Calculated properties

| Compound | Symmetry | Method | c$_{44}$ [GPa] | Hill-averaged Poisson ratio | Aggregate compressional wave velocity V$_P$ [km/s] | Polycrystalline transverse sound velocity [km/s] | θ$_D$ from elastic constants [K] |
|---|---|---|---|---|---|---|---|
| ZnNiTi2O6 | R3 | PET-OMat-S (machine-learned potential) | 53.40 | 0.327 | 7.257 | 3.679 | 560.2 |